Ti2Ru3Ni2Al3 (C2/m), (110) surface, 8.0 Å film; r2SCAN; computed electronic band gap: 0.0 eV